Sc2CoCu (#123) by r2SCAN meta-GGA => plasma frequency 4.07 eV, rms Fermi velocity 4.47 ×10⁵ m/s, resistivity times mean free path 14.1 ×10⁻¹⁶ Ω m², lowest plasma frequency 2.67 eV, highest plasma frequency 4.62 eV, resistivity times mean free path along best axis 11.5 ×10⁻¹⁶ Ω m²
Sc3Co2Al (#123) by r2SCAN meta-GGA => plasma frequency 3.40 eV, rms Fermi velocity 4.46 ×10⁵ m/s, resistivity times mean free path 20.2 ×10⁻¹⁶ Ω m², lowest plasma frequency 0.68 eV, highest plasma frequency 4.14 eV, resistivity times mean free path along best axis 13.8 ×10⁻¹⁶ Ω m²
Ta3Nb2Au (P4/mmm) by r2SCAN meta-GGA => plasma frequency 5.18 eV, rms Fermi velocity 4.78 ×10⁵ m/s, resistivity times mean free path 9.31 ×10⁻¹⁶ Ω m², lowest plasma frequency 3.63 eV, highest plasma frequency 5.80 eV, resistivity times mean free path along best axis 7.53 ×10⁻¹⁶ Ω m²
HfVPd14 (#123) by r2SCAN meta-GGA => plasma frequency 3.81 eV, rms Fermi velocity 2.84 ×10⁵ m/s, resistivity times mean free path 11.5 ×10⁻¹⁶ Ω m², lowest plasma frequency 3.32 eV, highest plasma frequency 4.03 eV, resistivity times mean free path along best axis 10.4 ×10⁻¹⁶ Ω m²
SrPd2GaAs (#129) by r2SCAN meta-GGA => plasma frequency 4.76 eV, rms Fermi velocity 5.19 ×10⁵ m/s, resistivity times mean free path 12.1 ×10⁻¹⁶ Ω m², lowest plasma frequency 4.15 eV, highest plasma frequency 5.04 eV, resistivity times mean free path along best axis 10.6 ×10⁻¹⁶ Ω m²
milotaite (PdSbSe) by r2SCAN meta-GGA => plasma frequency 2.92 eV, rms Fermi velocity 3.89 ×10⁵ m/s, resistivity times mean free path 25.8 ×10⁻¹⁶ Ω m²
CoPt6Cu (#123) by r2SCAN meta-GGA => plasma frequency 5.17 eV, rms Fermi velocity 4.29 ×10⁵ m/s, resistivity times mean free path 8.62 ×10⁻¹⁶ Ω m², lowest plasma frequency 5.11 eV, highest plasma frequency 5.19 eV, resistivity times mean free path along best axis 8.49 ×10⁻¹⁶ Ω m²
Sr2Ag (#140) by r2SCAN meta-GGA => plasma frequency 3.64 eV, rms Fermi velocity 4.86 ×10⁵ m/s, resistivity times mean free path 19.6 ×10⁻¹⁶ Ω m², lowest plasma frequency 3.63 eV, highest plasma frequency 3.65 eV, resistivity times mean free path along best axis 19.6 ×10⁻¹⁶ Ω m²
La5Sb4S (#71) by r2SCAN+rVV10 => plasma frequency 2.63 eV, rms Fermi velocity 5.56 ×10⁵ m/s, resistivity times mean free path 41.3 ×10⁻¹⁶ Ω m², lowest plasma frequency 2.33 eV, highest plasma frequency 2.79 eV, resistivity times mean free path along best axis 37.2 ×10⁻¹⁶ Ω m²
CaY8 (#139) by r2SCAN meta-GGA => plasma frequency 1.67 eV, rms Fermi velocity 1.92 ×10⁵ m/s, resistivity times mean free path 36.7 ×10⁻¹⁶ Ω m², lowest plasma frequency 1.39 eV, highest plasma frequency 2.13 eV, resistivity times mean free path along best axis 22.7 ×10⁻¹⁶ Ω m²
Sr2Mg2In3 (#63) by r2SCAN meta-GGA => plasma frequency 3.13 eV, rms Fermi velocity 4.42 ×10⁵ m/s, resistivity times mean free path 24.0 ×10⁻¹⁶ Ω m², lowest plasma frequency 2.80 eV, highest plasma frequency 3.69 eV, resistivity times mean free path along best axis 17.3 ×10⁻¹⁶ Ω m²
BaCa2Au6 (#71) by r2SCAN meta-GGA => plasma frequency 3.97 eV, rms Fermi velocity 7.63 ×10⁵ m/s, resistivity times mean free path 24.6 ×10⁻¹⁶ Ω m², lowest plasma frequency 3.80 eV, highest plasma frequency 4.08 eV, resistivity times mean free path along best axis 23.6 ×10⁻¹⁶ Ω m²
Zr5Ge2Sb (#140) by r2SCAN meta-GGA => plasma frequency 2.35 eV, rms Fermi velocity 2.28 ×10⁵ m/s, resistivity times mean free path 22.2 ×10⁻¹⁶ Ω m², lowest plasma frequency 2.02 eV, highest plasma frequency 2.49 eV, resistivity times mean free path along best axis 20.1 ×10⁻¹⁶ Ω m²
SrPtAuAl2 (#129) by r2SCAN meta-GGA => plasma frequency 4.59 eV, rms Fermi velocity 5.71 ×10⁵ m/s, resistivity times mean free path 14.1 ×10⁻¹⁶ Ω m², lowest plasma frequency 3.37 eV, highest plasma frequency 5.09 eV, resistivity times mean free path along best axis 11.3 ×10⁻¹⁶ Ω m²
CuSnP2 (#122) by r2SCAN meta-GGA => plasma frequency 4.40 eV, rms Fermi velocity 5.29 ×10⁵ m/s, resistivity times mean free path 15.0 ×10⁻¹⁶ Ω m², lowest plasma frequency 4.28 eV, highest plasma frequency 4.64 eV, resistivity times mean free path along best axis 14.1 ×10⁻¹⁶ Ω m²
Ba8AgAu2P (#10) by r2SCAN meta-GGA => plasma frequency 1.40 eV, rms Fermi velocity 2.39 ×10⁵ m/s, resistivity times mean free path 63.6 ×10⁻¹⁶ Ω m², lowest plasma frequency 1.19 eV, highest plasma frequency 1.61 eV, resistivity times mean free path along best axis 49.1 ×10⁻¹⁶ Ω m²